Calculated properties

With DFT (PBEsol), we obtain for WC-type niobium(III) nitride (shear strain of +2.25% between the [1-100] and [0001] directions) a density of states within about 0.2 eV of the Fermi level of 0.127 states/eV per atom, an energy relative to the unstrained cell of 3.945 meV/atom and a shear stress of 5.269 GPa.